Simulation summary

Task: estimate the HSE06 hybrid DFT result for triclinic IrAs3O9 in P-1, #2.
Answer: theoretical Eg^dir 2.68 eV, theoretical E_gap with SO coupling 2.41 eV and theoretical spin-orbit-corrected direct band-gap energy 2.49 eV